DFT results

| Formula | Space group | Case | Method | Remark | Result |
|---|---|---|---|---|---|
| MgMn2WO6 | P21/c | at 300 K | r2SCAN+U | - | κ_lat (a axis) 2.2 W/m-K; LTC along the b-axis 2.2 W/m-K; κ_lat (c axis) 2.7 W/m-K |
| VOCl | Pmmn | - | r2SCAN+U+rVV10 | - | V root mean square displacement (1D RMSD) at 298 K 0.079 angstrom; O root mean square displacement (1D RMSD) at 298 K 0.086 angstrom; Cl root mean square displacement (1D RMSD) at 298 K 0.121 angstrom |
| NaCdSbS3 | C2/c | - | DFT-r2SCAN | - | frequency of the most intense IR-active phonon 284 cm⁻¹; highest infrared intensity among the vibrational modes 383 km/mol; total IR intensity 2192 km/mol; wavenumber of the highest-lying longitudinal polar phonon 342 cm⁻¹ |
| gamma-SeO2 | - | - | r2SCAN+rVV10 | - | Se root mean square displacement (1D RMSD) at 0 K 0.043 angstrom; O root mean square displacement (1D RMSD) at 0 K 0.066 angstrom |
| KMo3S3 | P6_3/m | - | HSE06 + SOC | - | intrinsic a-axis conductivity normalised by the relaxation time τ at 300 K 0.044 ×10¹⁸ per Ω m s; intrinsic a-axis conductivity normalised by the relaxation time τ at 600 K 0.047 ×10¹⁸ per Ω m s; intrinsic a-axis conductivity normalised by the relaxation time τ at 900 K 0.052 ×10¹⁸ per Ω m s; σcc/τ at zero doping and T = 300 K 210 ×10¹⁸ per Ω m s; σcc/τ at zero doping and T = 600 K 250 ×10¹⁸ per Ω m s; σcc/τ at zero doping and T = 900 K 260 ×10¹⁸ per Ω m s |
| Ba2Cu2Cd2S5 | C2/m | - | DFT-r2SCAN | - | mass-specific isochoric heat capacity at 298 K 0.329 J/(g K) |
| Zn2GeSiN4 | P21 | - | DFT-r2SCAN | signs depend on the cell's orientation | e34 -0.28 C m⁻²; e36 0.02 C m⁻² |
| SrNi2TeO6 | R3 | - | r2SCAN+U | - | max. phonon frequency 725 cm⁻¹; maximum ωLO(Γ) 719 cm⁻¹; DOS-weighted average phonon frequency ωav 346 cm⁻¹; Debye temperature θD from the average phonon frequency 664 K; largest phonon band gap 32 cm⁻¹; ZPE 64.3 meV atom⁻¹ |